Computed values

crystal, space group, method, N(E) within ~0.4 eV of EF [states/eV per atom], spin polarization around the Fermi energy [%], highest spin moment of any atom [Bohr magnetons]
monoclinic LaFe5Al7, C2, HSE06, 0.283, -22.03, 2.935